Calculated properties

PBEsol predicts that the band of the O-H stretch of weakly hydrogen-bonded OH bonded to Si (the lower in wavenumber of 2 such; one mode per cell) at the reacting site before the step O-H* + RuCp2 → O-Ru(C5H5)* + CpH on alpha-cristobalite SiO2 (101) surface carrying 4.9 × 10¹⁴ single silanols/cm² (computational cell 1.6 nm² in area) has a mean length of the stretching bonds of 0.984 Å.